With PET-MAD-S 1.6 (machine-learned potential), we obtain for AgInSiSe4 (I-4) a Voigt–Reuss–Hill shear modulus of 16.96 GPa, an aggregate Young's modulus Y (VRH) of 43.44 GPa, a c11 of 47.03 GPa, a c12 of 24.29 GPa, a c13 of 26.91 GPa and a c33 of 46.86 GPa.
With PET-MAD-S 1.6+D3(BJ) (machine-learned potential), we obtain for Li2CdSnTe4 (I-4) a Voigt–Reuss–Hill shear modulus of 11.14 GPa, an aggregate Young's modulus Y (VRH) of 29.35 GPa, a c11 of 34.89 GPa, a c12 of 21.41 GPa, a c13 of 22.94 GPa and a c33 of 37.52 GPa.
Calculations on YRh3Ga2 (P6/mmm) with HSE06 hybrid DFT yield a Voigt–Reuss–Hill shear modulus of 87.98 GPa, an aggregate Young's modulus Y (VRH) of 223.4 GPa, a c11 of 260.8 GPa, a c12 of 85.10 GPa, a c13 of 111.7 GPa and a c33 of 330.4 GPa.
Calculations on As2S2Se (R3m) with MACE-MPA-0+D3(BJ) (machine-learned potential) yield a Voigt–Reuss–Hill shear modulus of 14.71 GPa, an aggregate Young's modulus Y (VRH) of 38.84 GPa, a c11 of 90.56 GPa, a c12 of 30.30 GPa, a c13 of 17.11 GPa and a c33 of 41.83 GPa.
Calculations on ScZrRuRh (P4mm) with MACE-MPA-0 (machine-learned potential) yield a Voigt–Reuss–Hill shear modulus of 65.57 GPa, an aggregate Young's modulus Y (VRH) of 172.2 GPa, a c11 of 268.8 GPa, a c12 of 96.06 GPa, a c13 of 95.43 GPa and a c33 of 268.0 GPa.
With DFT-LDA, we obtain for Po3TeCl4 (Cm) (remark: doubtful: it relaxed to a cell whose proportions differ from the given one's by over 8%) a Voigt–Reuss–Hill shear modulus of 13.78 GPa, an aggregate Young's modulus Y (VRH) of 34.06 GPa, a largest normal-mode wavenumber at the simulation cell's Brillouin-zone center of 206.9 cm⁻¹, an energy relative to the composition-weighted average of PoCl and TeCl in their C2/m forms of -1.722 meV atom⁻¹ and a ν_VRH of 0.235.
Calculations on HfIr2Si2 (I4/mmm) with MACE-MPA-0 (machine-learned potential) yield a Voigt–Reuss–Hill shear modulus of 81.97 GPa, an aggregate Young's modulus Y (VRH) of 221.6 GPa, a c11 of 356.1 GPa, a c12 of 187.0 GPa, a c13 of 183.4 GPa and a c33 of 430.0 GPa.
With MACE-MPA-0+D3(BJ) (machine-learned potential), we obtain for Ge2BiSbSe6 (R3) a Voigt–Reuss–Hill shear modulus of 10.54 GPa, an aggregate Young's modulus Y (VRH) of 27.27 GPa, a largest normal-mode wavenumber at the simulation cell's Brillouin-zone center of 295.4 cm⁻¹, an energy relative to the composition-weighted average of GeBiSe3 and GeSbSe3 in their R-3 forms of 1.379 meV atom⁻¹ and a ν_VRH of 0.294.
With DFT (PBEsol), we obtain for FrLuSe2 (P63/mmc) a Voigt–Reuss–Hill shear modulus of 24.06 GPa, an aggregate Young's modulus Y (VRH) of 60.13 GPa, a c11 of 67.98 GPa, a c12 of 23.40 GPa and a c13 of 23.71 GPa.
With SevenNet-l3i5 (machine-learned potential), we obtain for MgCa4O5 (I4/m) a Voigt–Reuss–Hill shear modulus of 71.26 GPa, an aggregate Young's modulus Y (VRH) of 174.8 GPa, a c11 of 201.7 GPa, a c12 of 60.90 GPa, a c13 of 60.04 GPa and a c33 of 193.2 GPa.
With PET-OMAD-S (machine-learned potential), we obtain for GaAl3Sb4 (I-42m) a Voigt–Reuss–Hill shear modulus of 28.78 GPa, an aggregate Young's modulus Y (VRH) of 71.80 GPa, a c11 of 73.50 GPa, a c12 of 34.32 GPa, a c13 of 34.33 GPa and a c33 of 73.85 GPa.
With PET-OMat-S (machine-learned potential), we obtain for Co2Ni4AlGe5 (I4/mmm) a Voigt–Reuss–Hill shear modulus of 15.85 GPa, an aggregate Young's modulus Y (VRH) of 45.74 GPa, a c11 of 160.4 GPa, a c12 of 117.5 GPa, a c13 of 122.2 GPa and a c33 of 154.4 GPa.
With PET-MAD-S 1.6 (machine-learned potential), we obtain for Ca4Mg2Sb3As (Cm) a Voigt–Reuss–Hill shear modulus of 25.00 GPa, an aggregate Young's modulus Y (VRH) of 61.63 GPa, a ν_VRH of 0.233, a longitudinal sound speed in the polycrystalline material of 4.397 km/s, a polycrystalline shear wave velocity of 2.595 km/s and a ΘD (elastic) of 278.5 K.
Calculations on ZrRuSi2 (R-3m) with PET-OMat-S (machine-learned potential) yield a Voigt–Reuss–Hill shear modulus of 60.17 GPa, an aggregate Young's modulus Y (VRH) of 160.1 GPa, a c11 of 273.3 GPa, a c12 of 160.9 GPa, a c13 of 97.80 GPa and a c33 of 198.4 GPa.
With DFT (PBEsol), we obtain for KTlInTaSe4 (I222) a Voigt–Reuss–Hill shear modulus of 6.43 GPa, an aggregate Young's modulus Y (VRH) of 17.51 GPa, a largest normal-mode wavenumber at the simulation cell's Brillouin-zone center of 274.0 cm⁻¹, an energy relative to the composition-weighted average of KTl2TaSe4 and KIn2TaSe4 in their I-42m forms of -1.351 meV atom⁻¹, a ν_VRH of 0.362 and a longitudinal sound speed in the polycrystalline material of 2.234 km/s.
With PET-MAD-S 1.6 (machine-learned potential), we obtain for Mg3AuZn2 (P4/mmm) a Voigt–Reuss–Hill shear modulus of 28.81 GPa, an aggregate Young's modulus Y (VRH) of 74.80 GPa, a c11 of 75.61 GPa, a c12 of 57.57 GPa, a c13 of 52.57 GPa and a c33 of 79.29 GPa.
With DFT (PBEsol), we obtain for Cs4STe (R-3m) a Voigt–Reuss–Hill shear modulus of 4.67 GPa, an aggregate Young's modulus Y (VRH) of 12.53 GPa, a c11 of 18.09 GPa, a c12 of 10.23 GPa and a c13 of 10.61 GPa.
With MACE-MPA-0 (machine-learned potential), we obtain for Ti2Pt (I4/mmm) a Voigt–Reuss–Hill shear modulus of 71.98 GPa, an aggregate Young's modulus Y (VRH) of 191.0 GPa, a c11 of 245.5 GPa, a c12 of 161.1 GPa, a c13 of 148.9 GPa and a c33 of 247.8 GPa.
Calculations on Cu2GaFeTe4 (I-4) with MACE-MPA-0 (machine-learned potential) yield a Voigt–Reuss–Hill shear modulus of 20.73 GPa, an aggregate Young's modulus Y (VRH) of 54.67 GPa, a c11 of 68.09 GPa, a c12 of 41.59 GPa, a c13 of 41.30 GPa and a c33 of 67.55 GPa.
Calculations on Mg2La3Ga (Cmmm) with DFT (PBEsol) yield a Voigt–Reuss–Hill shear modulus of 22.76 GPa, an aggregate Young's modulus Y (VRH) of 57.67 GPa, a direction-averaged Drude plasma frequency of 2.723 eV, an orientation-averaged ρλ product of 19.44 10⁻¹⁶ Ω m², a ν_VRH of 0.267 and a longitudinal sound speed in the polycrystalline material of 3.694 km/s.
With MACE-MPA-0 (machine-learned potential), we obtain for HgZn3STe3 (P3m1) a Voigt–Reuss–Hill shear modulus of 16.43 GPa, an aggregate Young's modulus Y (VRH) of 43.77 GPa, a c11 of 63.19 GPa, a c12 of 36.22 GPa, a c13 of 26.87 GPa and a c33 of 86.38 GPa.
Calculations on In2GeBr2I2 (C2/m) with SevenNet-l3i5 (machine-learned potential) yield a Voigt–Reuss–Hill shear modulus of 3.99 GPa, an aggregate Young's modulus Y (VRH) of 10.75 GPa, a ν_VRH of 0.349, a longitudinal sound speed in the polycrystalline material of 1.941 km/s, a polycrystalline shear wave velocity of 0.935 km/s and a ΘD (elastic) of 93.70 K.
Calculations on RbKS (F-43m) with r2SCAN meta-GGA yield a Voigt–Reuss–Hill shear modulus of 8.21 GPa, an aggregate Young's modulus Y (VRH) of 21.54 GPa, a c11 of 32.61 GPa, a c12 of 12.28 GPa and a c44 of 7.12 GPa.
Calculations on Ta3NbV2C6 (P4mm) with PET-OMat-S (machine-learned potential) yield a Voigt–Reuss–Hill shear modulus of 176.6 GPa, an aggregate Young's modulus Y (VRH) of 442.8 GPa, a c11 of 533.9 GPa, a c12 of 228.7 GPa, a c13 of 144.6 GPa and a c33 of 594.5 GPa.